Computed values

Formula, System, Functional, Result
fourth transition state in the aqueous cleavage of the Si-N bond of Si(OSiH3)(NH2)2-NHSiH3 (a cluster model of silicon oxynitride) by HF with H3O⁺, "3 further explicit waters, etchant at 1 mol/L, its parts already together, associative path; at this point: H transfer", ωB97M-V/SMD//B3LYP-D4, Wiberg index of the scissile Si–N bond to the leaving group 0.64; net atomic charge of the silicon centre from intrinsic atomic orbitals 1.80 e; IAO charge q(N) of the leaving atom -1.16 e
first transition state in the aqueous cleavage of the Si-N bond of Si(NH2)3-N(SiH3)2 (a cluster model of silicon nitride) by F⁻, "3 further explicit waters, etchant at 1 mol/L, associative path; at this point: Si-F forms", ωB97M-V/SMD//B3LYP-D4, Wiberg index of the scissile Si–N bond to the leaving group 0.68; net atomic charge of the silicon centre from intrinsic atomic orbitals 1.71 e; IAO charge q(N) of the leaving atom -1.32 e; Si-F Wiberg bond order (forming bond) 0.22
third transition state in the aqueous cleavage of the Si-N bond of Si(NHSiH3)2(NH2)-NHSiH3 (a cluster model of silicon nitride) by HF with H3O⁺, "3 further explicit waters, etchant at 1 mol/L, its parts already together, associative path; at this point: Si-N breaks", ωB97M-V/SMD//B3LYP-D4, Wiberg index of the scissile Si–N bond to the leaving group 0.19; net atomic charge of the silicon centre from intrinsic atomic orbitals 1.83 e; IAO charge q(N) of the leaving atom -0.98 e
first transition state in the aqueous cleavage of the Si-N bond of Si(OH)2-NH in the ring Si(OH)2NH(SiH2NH)3 (a cluster model of silicon nitride) by H3PO4, "3 further explicit waters, etchant at 1 mol/L, associative path; at this point: Si-O forms", ωB97M-V/SMD//B3LYP-D4, Wiberg index of the scissile Si–N bond to the leaving group 0.51; net atomic charge of the silicon centre from intrinsic atomic orbitals 1.84 e; IAO charge q(N) of the leaving atom -0.94 e; Si-O Wiberg bond order (forming bond) 0.15
third intermediate in the aqueous cleavage of the Si-N bond of SiF3-NH2 (a cluster model of silicon nitride) by F⁻, "3 further explicit waters, etchant at 1 mol/L, associative path; at this point: adduct", ωB97M-V/SMD//B3LYP-D4, Wiberg index of the scissile Si–N bond to the leaving group 0.41; net atomic charge of the silicon centre from intrinsic atomic orbitals 1.97 e; IAO charge q(N) of the leaving atom -0.77 e; Wiberg bond order of the new Si–O bond 0.57
the fifth transition state in the aqueous cleavage of the Si-N bond of Si(NH2)2(OH)-N(SiH3)2 (a cluster model of silicon nitride) by HF, "3 further explicit waters, etchant at 1 mol/L, associative path; at this point: H transfer", ωB97M-V/SMD//B3LYP-D4, Wiberg index of the scissile Si–N bond to the leaving group 0.40; net atomic charge of the silicon centre from intrinsic atomic orbitals 1.79 e; IAO charge q(N) of the leaving atom -1.10 e
"the second intermediate in the aqueous cleavage of the Si-N bond of Si(OH)-NH at a corner of the cage Si4(NH)6, whose other corners bear H (a cluster model of silicon nitride) by F⁻", "3 further explicit waters, etchant at 1 mol/L, associative path; at this point: adduct", ωB97M-V/SMD//B3LYP-D4, Wiberg index of the scissile Si–N bond to the leaving group 0.40; net atomic charge of the silicon centre from intrinsic atomic orbitals 1.80 e; IAO charge q(N) of the leaving atom -0.98 e; Wiberg bond order of the new Si–F bond 0.49
fourth intermediate in the aqueous cleavage of the Si-N bond of Si(NH2)2F-NHSiH3 (a cluster model of silicon nitride) by HF with acetic acid, "3 further explicit waters, etchant at 1 mol/L, its parts already together, associative path; at this point: adduct", ωB97M-V/SMD//B3LYP-D4, Wiberg index of the scissile Si–N bond to the leaving group 0.59; net atomic charge of the silicon centre from intrinsic atomic orbitals 1.84 e; IAO charge q(N) of the leaving atom -1.14 e; Wiberg bond order of the new Si–O bond 0.58
second intermediate in the aqueous cleavage of the Si-N bond of Si(NHSiH3)2F-NHSiH3 (a cluster model of silicon nitride) by F⁻, "3 further explicit waters, etchant at 1 mol/L, associative path; at this point: adduct", ωB97M-V/SMD//B3LYP-D4, Wiberg index of the scissile Si–N bond to the leaving group 0.76; net atomic charge of the silicon centre from intrinsic atomic orbitals 1.78 e; IAO charge q(N) of the leaving atom -1.18 e; Wiberg bond order of the new Si–O bond 0.69
the third transition state in the aqueous cleavage of the Si-N bond of Si(NH2)3-NHSi(NH2)3 (a cluster model of silicon nitride) by acid hydrolysis with H3O⁺, "3 further explicit waters, etchant at 1 mol/L, associative path; at this point: H transfer", ωB97M-V/SMD//B3LYP-D4, Wiberg index of the scissile Si–N bond to the leaving group 0.74; net atomic charge of the silicon centre from intrinsic atomic orbitals 1.73 e; IAO charge q(N) of the leaving atom -1.19 e
fifth transition state in the aqueous cleavage of the Si-N bond of Si(NH2)3-NHSi(OH)3 (a cluster model of silicon nitride) by acid hydrolysis with H3O⁺, "3 further explicit waters, etchant at 1 mol/L, associative path; at this point: H transfer", ωB97M-V/SMD//B3LYP-D4, Wiberg index of the scissile Si–N bond to the leaving group 0.47; net atomic charge of the silicon centre from intrinsic atomic orbitals 1.75 e; IAO charge q(N) of the leaving atom -0.97 e
second intermediate in the aqueous cleavage of the Si-N bond of Si(NH2)3-NHBH2 (a cluster model of SiBN) by acid hydrolysis with H3O⁺, "3 further explicit waters, etchant at 1 mol/L, associative path; at this point: adduct", ωB97M-V/SMD//B3LYP-D4, Wiberg index of the scissile Si–N bond to the leaving group 0.67; net atomic charge of the silicon centre from intrinsic atomic orbitals 1.76 e; IAO charge q(N) of the leaving atom -0.95 e; Wiberg bond order of the new Si–O bond 0.77
"transition state 2 of the aqueous Si(NH2)2F-NH2 + HF reaction (Si-N cleavage, silicon nitride cluster model)", "3 further explicit waters, etchant at 1 mol/L, associative path; at this point: Si-N breaks", ωB97M-V/SMD//B3LYP-D4, Wiberg index of the scissile Si–N bond to the leaving group 0.05; net atomic charge of the silicon centre from intrinsic atomic orbitals 1.96 e; IAO charge q(N) of the leaving atom -0.87 e
SiF3–N(SiH3)2 in an aqueous environment, "pre-attack state, target bond denoted by the dash", ωB97M-V/SMD//B3LYP-D4, Wiberg index of the scissile Si–N bond to the leaving group 0.83; net atomic charge of the silicon centre from intrinsic atomic orbitals 2.08 e; IAO charge q(N) of the leaving atom -1.36 e; highest occupied MO energy -10.519 eV; LUMO level (possibly a diffuse orbital) 0.730 eV
TS2 structure for aqueous-phase Si–N scission of Si(CH3)2(NH2)-NHSiH3 (a molecular model of SiCN) by the HF2⁻ anion, "3 further explicit waters, etchant at 1 mol/L, associative path; at this point: 2 H transfers", ωB97M-V/SMD//B3LYP-D4, Wiberg index of the scissile Si–N bond to the leaving group 0.61; net atomic charge of the silicon centre from intrinsic atomic orbitals 1.64 e; IAO charge q(N) of the leaving atom -0.98 e
"second transition state in the aqueous cleavage of the Si-N bond of Si(NH2)-NH at a corner of the cage Si4(NH)6, whose other corners bear H (a cluster model of silicon nitride) by F⁻", "3 further explicit waters, etchant at 1 mol/L, associative path; at this point: H transfer", ωB97M-V/SMD//B3LYP-D4, Wiberg index of the scissile Si–N bond to the leaving group 0.66; net atomic charge of the silicon centre from intrinsic atomic orbitals 1.71 e; IAO charge q(N) of the leaving atom -1.17 e